Calculated properties

Calculations on an In atom (bonded to 5 O; 2.71 Å from the defect) at interstitial H (charge -1; as a hydroxyl; nearest metals Ga at 2.5 Å, In at 2.7 Å, Zn at 3.0 Å, In at 3.4 Å and In at 3.5 Å) in a-InGaZnO4 cooled at a rate of 270 × 10¹² K/s with r²SCAN (remark: such values missed their lab check, which had only other elements; a learned potential made the glass; it may ionize in a larger cell; metals trap two of the electrons, and in HSE06 such forms are almost never as stable as charge +1) yield a quadrupole coupling C_Q of ¹¹⁵In of -216 MHz and a field-gradient asymmetry η of 0.61.

Calculations on an In atom (bonded to 5 O and 1 H; to 6 O without the defect; 2.03 Å from the defect) at an O vacancy holding one H (charge +1; as H on metal; the missing O was bonded to 4 In; nearest metals In at 2.0 Å, In at 2.1 Å, In at 2.4 Å, In at 2.4 Å and In at 3.7 Å) in non-crystalline In2O3 with HSE06 on r2SCAN geometries (remark: such values missed their lab check, which had only other elements; a learned potential made the glass) yield a quadrupole coupling C_Q of ¹¹⁵In of 99 MHz.

Calculations on an In atom (bonded to 5 O and 1 H; to 6 O without the defect; 2.27 Å from the defect) at interstitial H (charge -1; as H on metal; nearest metals Ga at 1.5 Å, In at 2.3 Å, In at 2.5 Å, In at 3.3 Å and Ga at 3.4 Å) in amorphous In-Ga mixed oxide with a molar In-to-Ga ratio of 3:1 with LAK on r2SCAN geometries (remark: such values missed their lab check, which had only other elements; a learned potential made the glass; usually not the lowest form at this charge; includes a lasting rearrangement of the glass) yield a quadrupole coupling C_Q of ¹¹⁵In of 269 MHz.